First-principles data

PBEsol ΔSCF on r2SCAN+rVV10 geometries predicts that a surface Al atom (bonded to 3 O, and to Cl of the adsorbate; 0.3 Å above the adsorbate-free surface's top heavy atom; one of 3 alike) beside reacted WCl6 (split into Cl5OW (with O from the slab, on Al) and Cl (on Al)) on bare α-Al2O3(0001) (coverage 0.73 per nm²) (remark: its lab check passed, but had no case like this; its calibration, in a metal, may not carry over; other products may be lower) has an Al 2p3/2 binding energy (referenced to the vacuum level of the adsorbate-free surface, calibrated to one measured line) of 78.45 eV.